Computed values

S trapped at a vacancy of O in RuO2 (P42/mnm) (S next to 3 Ru and 1 O) was studied in r2SCAN meta-GGA (remark: run without spin, though r2SCAN would give the crystal moments), where its q_Bader(S) equals -0.21 e and its V_Bader(S) equals 15.0 Å^3.
The vacancy–Ta complex (VS–TaW) in 2H-tungsten(IV) sulfide (2H, expt. lattice, -1 charge state) was studied in r2SCAN meta-GGA, where its 2-atom average of the S net atomic charge (Bader) at 3.9 Å from the defect center equals -0.71 e and its 2-atom average of the W net atomic charge (Bader) at 4.1 Å from the defect center equals 1.32 e.
Within r²SCAN on r²SCAN+rVV10 geometries, an S atom (in OS; bonded to O, and to O and Ir of the surface) of reacted SOCl2 (split into ClOS (on Ir and O) and Cl (on Ir)) on Ir(111), with a quarter layer of O in fcc hollows (2×2) (coverage 0.98 per nm²) (remark: other products may be lower) is found to have a Bader atomic charge q(S) in the electronic ground state of 2.19 e, a QTAIM charge of S in the presence of the core hole, including the hole's charge of 1.58 e and an increase in the adsorbate's Bader electron population with the core hole (an overestimate of the charge transfer) of 1.34.
S on O's site next to S on O's site in β-Ga2O3 (C2/m) (charge +2, on the O site with 3 Ga at 1.84 to 1.94 Å, atom: S with 1 S at 2.06 Å and 3 Ga at 2.27 to 2.60 Å, part of the defect) was studied in r2SCAN meta-GGA, where its ground-state q_Bader(S) equals -0.52 e.
Within r2SCAN meta-GGA, the S–Ca complex (SN–CaGa) in GaN (gallium mononitride) (charge 0, atom: S with 3 Ga at 2.23 Å and 1 Ca at 2.53 Å, part of the defect) is found to have a ground-state q_Bader(S) of -1.07 e.
Interstitial S in Ta2N (P-31m) (most stable site, S takes a site of N and pushes that atom out, S next to 6 Ta and 1 N, host N displaced off the lattice sites) was studied in r2SCAN meta-GGA, where its q_Bader(S) equals -1.55 e and its V_Bader(S) equals 14.8 Å^3.
Within r²SCAN on r²SCAN+rVV10 geometries, an S atom (bonded to 2 O, and to Ti of the surface) of intact adsorbed SO2 on bare TiN(100) (coverage 0.86 per nm²) is found to have a Bader atomic charge q(S) in the electronic ground state of 1.22 e, a QTAIM charge of S in the presence of the core hole, including the hole's charge of 0.87 e and an increase in the adsorbate's Bader electron population with the core hole (an overestimate of the charge transfer) of 0.68.
Within r2SCAN meta-GGA, (100) cleavage through a layer of substitutional S on Mo sites in Mo (molybdenum) (Im3̄m, #229) (sulfur sheet concentration 2.52/nm², equivalent to 1 in every 4 primitive planar cells, neutral supercell, split at an interlayer distance of 1.58 Å and then relaxed, S on the exposed face) (remark: r2SCAN probably overstates the clean faces' magnetism) is found to have a q_Bader(S) of -0.99 e, a minimum S-Mo distance of 2.554 angstrom and a height of sulfur relative to the outermost substrate atom of -0.14 angstrom.
The S–Be complex (SAs–BeGa) in GaAs (gallium monoarsenide) (charge 0, atom: S with 1 Be at 2.29 Å and 3 Ga at 2.47 Å, part of the defect) was studied in r2SCAN meta-GGA, where its ground-state q_Bader(S) equals -1.02 e.
Within r²SCAN on r²SCAN+rVV10 geometries, an S atom (in F4S, which has no bond to the surface; bonded to 4 F) of reacted SF6 (split into F4S (with no bond to the surface) and 2 × F (on Si)) on (2×1)-reconstructed Si(100) surface with each dimer atom capped by one F (adsorbate coverage of 0.85 per nm²) (remark: other products may be lower; less sure, as electrons probably drifted into a level that the hole pulls down; a charge-transfer final state, so the main line may lie higher) is found to have a QTAIM charge of S in the presence of the core hole, including the hole's charge of 2.11 e and an increase in the adsorbate's Bader electron population with the core hole (an overestimate of the charge transfer) of 0.50.
Within r²SCAN on r²SCAN+rVV10 geometries, a surface S atom (bonded to H and Ge, and to Al of the adsorbate; 0.2 Å below the adsorbate-free surface's top heavy atom) beside the adsorbed product of the step S-H* + AlMe3 → S-AlMe2* + CH4 on Ge(100)-(2×1):H,SH with one of each on every dimer and all SH along the same edge of the row (adsorbate coverage of 0.78 per nm²) (remark: the product may have lower forms) is found to have a Bader atomic charge q(S) in the electronic ground state of -0.50 e and a QTAIM charge of S in the presence of the core hole, including the hole's charge of -0.37 e.